Q: What does LDA give for ZrSc2Al (space group P4/mmm, no. 123)?
A: The DOS within ~0.2 eV of E_F is 0.976 states/eV per atom and the mean Fermi speed is 2.778 10⁵ m/s.

Task: estimate the PBEsol+D3(BJ) result for LiRbH2Cl4 (space group I422, no. 97).
Answer: calculated minimum vertical band gap 5.019 eV

Q: What does evGW0@PBEsol give for IrKRb2O6 (space group Fm-3m, no. 225)?
A: The calculated energy band gap is 2.19 eV.

Task: estimate the PBEsol result for CsRbNiO2 (space group Cmcm).
Answer: incompressibility 26 GPa